Calculated properties

formula, symmetry, system, functional, mean carrier speed at the Fermi energy [10⁵ m/s], elastic strain energy [meV per atom], average of the two in-plane principal stresses (tension taken as positive) [GPa]
Ni2AuZn, I4/mmm, "-2.25% biaxial strain in the (001) plane, other dimensions held", r2SCAN-L, 3.176, 15.02, -8.400